Computed values

C24H18N6O2 [No. 2] / DFT-HSE06 / calculated smallest direct band-gap energy Eg,dir: 2.61 eV / calculated energy gap including spin-orbit interaction: 2.47 eV
TlMnF6 [P-1] / r²SCAN+U / effective electron mass at 8° to the [10−1] direction: 1.4 m₀ / electron effective mass me* (7° off the b-axis): 1.9 m₀ / effective electron mass at 13° to the [1−11] direction: 4.6 m₀
C10H11AuIN3 [No. 2] / r²SCAN+rVV10 shifted to the HSE06 gap / refractive index in the long-wavelength limit: 1.90 / high-frequency dielectric constant ε∞: 3.62 / index of refraction n for 589 nm light: 1.97 / zero-frequency electronic birefringence Δn(0): 0.135 / optical birefringence at 589 nm: 0.143 / Abbe coefficient: 15
CrSn4Se8 [R-3m] / r²SCAN+rVV10 / absolute local spin moment on Cr including SOC: 3.14 μB